1. NaUTiO5 (C2/c): r2SCAN+U per-atom electron population of the occupied O(2p) states 4.7, barycentre of the filled part of the O 2p band referenced to the valence band edge Ev -2.95 eV
2. Ra2NiBr6 (P21/c): r2SCAN+U+rVV10 per-atom electron population of the occupied Ni(3d) states 8.3, barycentre of the filled part of the Ni 3d band referenced to the valence band edge Ev -3.30 eV, per-atom electron population of the occupied Br(4p) states 5.7, barycentre of the filled part of the Br 4p band referenced to the valence band edge Ev -1.77 eV
3. Pa4NpO10 (R-3m): r²SCAN per-atom electron population of the occupied Np(5f) states 4.1, barycentre of the filled part of the Np 5f band referenced to the Fermi energy -0.76 eV, per-atom electron population of the occupied O(2p) states 4.6, barycentre of the filled part of the O 2p band referenced to the Fermi energy -5.96 eV
4. NiV9O15 (P-1): r2SCAN+U per-atom electron population of the occupied Ni(3d) states 8.2, barycentre of the filled part of the Ni 3d band referenced to the Fermi energy -3.98 eV, per-atom electron population of the occupied V(3d) states 3.1, barycentre of the filled part of the V 3d band referenced to the Fermi energy -2.93 eV, per-atom electron population of the occupied O(2p) states 5.0, barycentre of the filled part of the O 2p band referenced to the Fermi energy -4.89 eV
5. Y3NiPd2In3 (P-62m): r²SCAN per-atom electron population of the occupied Y(4d) states 2.0, barycentre of the filled part of the Y 4d band referenced to the Fermi energy -2.27 eV, per-atom electron population of the occupied Ni(3d) states 8.9, barycentre of the filled part of the Ni 3d band referenced to the Fermi energy -1.55 eV, per-atom electron population of the occupied Pd(4d) states 9.3, barycentre of the filled part of the Pd 4d band referenced to the Fermi energy -3.41 eV
6. SrMg2InSn (I4mm): r²SCAN per-atom electron population of the occupied In(5s) states 1.5, barycentre of the filled part of the In 5s band referenced to the Fermi energy -5.83 eV, per-atom electron population of the occupied In(5p) states 3.3, barycentre of the filled part of the In 5p band referenced to the Fermi energy -1.97 eV, per-atom electron population of the occupied Sn(5s) states 1.6, barycentre of the filled part of the Sn 5s band referenced to the Fermi energy -7.65 eV
7. Sc6SbP2Se3 (C2/m): r²SCAN per-atom electron population of the occupied P(3p) states 4.1, barycentre of the filled part of the P 3p band referenced to the Fermi energy -3.60 eV, per-atom electron population of the occupied Se(4p) states 4.8, barycentre of the filled part of the Se 4p band referenced to the Fermi energy -4.66 eV
8. SrCrRhP2 (I-4m2): r²SCAN per-atom electron population of the occupied Cr(3d) states 5.2, barycentre of the filled part of the Cr 3d band referenced to the Fermi energy -2.41 eV, per-atom electron population of the occupied Rh(4d) states 8.4, barycentre of the filled part of the Rh 4d band referenced to the Fermi energy -3.46 eV, per-atom electron population of the occupied P(3p) states 3.9, barycentre of the filled part of the P 3p band referenced to the Fermi energy -4.08 eV
9. Ti9In3O2 (C2): r²SCAN per-atom electron population of the occupied O(2p) states 4.9, barycentre of the filled part of the O 2p band referenced to the Fermi energy -7.36 eV
10. PbSbO(PO4) (P-1): r²SCAN per-atom electron population of the occupied Sb(5p) states 1.5, barycentre of the filled part of the Sb 5p band referenced to the valence band edge Ev -4.06 eV, per-atom electron population of the occupied P(3p) states 1.0, barycentre of the filled part of the P 3p band referenced to the valence band edge Ev -5.98 eV, per-atom electron population of the occupied O(2p) states 5.0, barycentre of the filled part of the O 2p band referenced to the valence band edge Ev -3.67 eV
11. Rb2Ce2PuS6 (C2/m): r2SCAN+rVV10 per-atom electron population of the occupied Pu(5f) states 5.2, barycentre of the filled part of the Pu 5f band referenced to the Fermi energy -0.76 eV, per-atom electron population of the occupied S(3p) states 4.7, barycentre of the filled part of the S 3p band referenced to the Fermi energy -2.50 eV
12. VW2Al (P42/mmc): r²SCAN per-atom electron population of the occupied V(3d) states 3.9, barycentre of the filled part of the V 3d band referenced to the Fermi energy -1.35 eV, per-atom electron population of the occupied W(5d) states 5.1, barycentre of the filled part of the W 5d band referenced to the Fermi energy -2.44 eV, per-atom electron population of the occupied Al(3p) states 2.4, barycentre of the filled part of the Al 3p band referenced to the Fermi energy -3.07 eV
13. Cu5Zn (P-62m): r²SCAN per-atom electron population of the occupied Cu(3d) states 9.8, barycentre of the filled part of the Cu 3d band referenced to the Fermi energy -3.11 eV, per-atom electron population of the occupied Zn(3d) states 10, barycentre of the filled part of the Zn 3d band referenced to the Fermi energy -7.68 eV
14. C16H9N3O2 (Cc): r2SCAN+rVV10 per-atom electron population of the occupied N(2p) states 3.1, barycentre of the filled part of the N 2p band referenced to the valence band edge Ev -4.36 eV
15. simple cubic Sb: r2SCAN+rVV10 per-atom electron population of the occupied Sb(5s) states 1.8, barycentre of the filled part of the Sb 5s band referenced to the Fermi energy -9.28 eV, per-atom electron population of the occupied Sb(5p) states 3.2, barycentre of the filled part of the Sb 5p band referenced to the Fermi energy -3.29 eV
16. FeCo2Zn (P4/mmm): r²SCAN per-atom electron population of the occupied Fe(3d) states 6.7, barycentre of the filled part of the Fe 3d band referenced to the Fermi energy -3.25 eV, per-atom electron population of the occupied Co(3d) states 7.9, barycentre of the filled part of the Co 3d band referenced to the Fermi energy -2.56 eV, per-atom electron population of the occupied Zn(3d) states 9.9, barycentre of the filled part of the Zn 3d band referenced to the Fermi energy -7.58 eV